* trigonal SnCu2SrSb2 [#164]: PBEsol (remark: without LO-TO splitting) top zone-centre optical mode 188 cm⁻¹
* tetragonal AlCdAg6 [#123]: HSE06 (remark: doubtful: the cells may differ in a second way, such as a distortion that only some of them made, so their differences needn't come from the stated change; without LO-TO splitting) top zone-centre optical mode 198 cm⁻¹